We ran r²SCAN on Ag solute atom at the Σ3 (112) symmetric tilt grain boundary about [1-10] in fcc Ir (substituting for Ir 0.5 Å from the boundary plane, one solute atom per 0.72 nm²) (remark: this method missed its lab check) and found that its segregation energy from a substitutional site in bulk Ir (negative if bound) is -0.30 eV.